Formula; Symmetry; experimental value; Functional; Calculated band gap [eV]
tetragonal FeCoAl4; I41/amd, no. 141; -; r²SCAN; 0.0
Ti3Cr2Mn3C3; P4/mmm; -; PBEsol; 0.0
orthorhombic BaTiS3; Pna21, no. 33; BaTiS3 (hexagonal, P63cm): band gap = 0.3 eV (approximate value); G0W0 with spin-orbit coupling; 1.4
TlAgF4; I41/a; -; HSE06; 0.8
tetragonal AcS2; P4/mbm, no. 127; -; HSE06; 1.5
hexagonal SnVF4; P63/mmc, no. 194; -; r²SCAN+U+rVV10; 0.0
trigonal Fe2WO6; P-31m, no. 162; -; HSE06; 2.8
tetragonal MgCu2Ag; P4mm, no. 99; -; r²SCAN; 0.0